First-principles data

formula & symmetry & case & theory & computed band gap [eV] \\
\hline
Si6Sn5 & C2/c & - & HSE & 0.00 \\
Mn1 O4 Ti1 V1 & Cm, No. 8 & +1.6% biaxial strain in the (010) plane, other dimensions held & r²SCAN & 0.00 \\
Ca1 Ge1 In2 O6 & R3, No. 146 & R3 order with 60% unlike pairs & HSE & 2.61 \\
C$_{12}$H$_{12}$I$_4$CuN$_2$ & P$\bar{1}$, No. 2 & - & PBEsol+DMFT & 0.00 \\
Au1 Cu2 In8 Ni1 & I4/mmm, No. 139 & - & HSE & 0.00 \\
C$_{12}$H$_4$P$_2$Se$_2$ & P$\bar{1}$, No. 2 & - & HSEsol & 1.35 \\
Bi2 Cu1 Lu1 & P4/nmm, No. 129 & - & AM05 & 0.00 \\
Al1 Cl4 Ga1 Hg2 & Cm, No. 8 & - & HSE & 1.07 \\